Calculated properties

According to DFT (r2SCAN), an In atom (neighbours O at 2.02, 2.05, 2.13, 2.14 and 2.62 Å; nearest metal Zn at 3.08 Å; 2.41 Å from the defect) at an O vacancy (charge +2; the missing O was bonded to 3 In and 1 Zn; nearest metals In at 2.2 Å, In at 2.4 Å, In at 2.8 Å, In at 3.3 Å and Zn at 3.5 Å) in InGaZnO4 in a low-density amorphous state at 5.53 g/cm³ (remark: such values missed their lab check, which had only other elements; a learned potential made the glass; includes a lasting rearrangement of the glass) has a quadrupole coupling C_Q of ¹¹⁵In of -344 MHz and a field-gradient asymmetry η of 0.31.